At the DFT-r2SCAN level, a potassium dopant on a vanadium site in vanadium(III) nitride (VN) [P6̄m2, #187] (remark: not checked against measurements; a structure wasn't relaxed in its final electronic state) shows a solution energy (against bulk K and bulk V) of 9.92 eV.